DFT results

Compound & Space group & System & Functional & Result \\
\hline
CsCuPTeSe2 & P21/c & - & HSE06 hybrid DFT & calculated minimum vertical gap between the valence and conduction bands 2.37 eV; calculated band gap in the presence of spin-orbit coupling 2.30 eV \\
tetragonal Mn4FeGe3N8 & P-4, #81 & - & r2SCAN meta-GGA & shear elastic modulus 66 GPa; modulus of elasticity 175 GPa \\
cubic GaSn7 & P-43m, #215 & - & r2SCAN meta-GGA & mass density 5.57 g/cc; ΔE vs. competing phases 27 meV/atom; cohesive energy 3.14 eV atom⁻¹; electronic density of states at the Fermi level N(EF) 0.31 per eV per atom \\
monoclinic Sr7LaBi6Br2 & Cm, #8 & - & r²SCAN+rVV10 & intermediate principal plasma energy normalized to the largest 0.94; solar-weighted absorptance of a planar surface 70 %; luminous transmittance in daylight (200 nm film) 0.00 %; plasmonic figure of merit −ε′/ε″ at 555 nm 0.00; power reflection coefficient at 555 nm 30 %; polarised reflectance contrast ΔR at 555 nm 6 points \\
cubic LiZrPdIn & F-43m, #216 & - & r2SCAN meta-GGA & mass density 7.69 g/cc; ΔE vs. competing phases -53 meV/atom; cohesive energy 4.08 eV atom⁻¹ \\
HgZnTe2 & Pna21 & - & r²SCAN+rVV10 & bulk modulus K 47 GPa \\
triclinic K2SiS4 & P-1, #2 & - & HSE06 hybrid DFT & calculated energy band gap 3.87 eV \\
Fe5O6 & P21 & gap: own, wavelength: 589, thickness: 30 & r²SCAN+U & calculated optical absorption edge minus bandgap 0.03 eV; real part of the complex refractive index at 589 nm 2.34; birefringence at a wavelength of 589 nm 0.588 \\